DFT results

| crystal | space group | theory | bulk modulus [GPa] |
|---|---|---|---|
| O3-NaFeO2 | - | r2SCAN+U+rVV10 | 132 |
| Mn2NiZn | Fm-3m, #225 | r2SCAN | 124 |
| TaAu2 | P6/mmm | r2SCAN | 209 |
| HgV2O6 | Pbcn, #60 | r2SCAN+rVV10 | 135 |
| Ti3Ru3OsSb2 | R3m, #160 | r2SCAN | 204 |
| CuNi3O6 | Cmmm, #65 | r2SCAN | 222 |
| Bi2(SO4)3 | C2/c, #15 | r2SCAN+rVV10 | 51 |
| K3Na(SeS)(CO3) | P31m, #157 | r2SCAN | 22 |
| Tl5Y3S12 | C2/m | r2SCAN | 38 |
| MnInGaAlO6 | P1 | r2SCAN | 161 |
| NiMo2O6 | C2/m, #12 | r2SCAN+U | 155 |
| Cu3Mg4Fe3Sb2O15 | P-62m | r2SCAN+U | 151 |
| Cr3Co7Ga6 | P-4m2, #115 | r2SCAN | 165 |
| Zr5C4Sb | P6_3/mmc, #194 | PBEsol | 190 |
| CoNi7 | Fm-3m, #225 | r2SCAN | 217 |
| RbFeMo2O8 | P-3 | r2SCAN+U | 15 |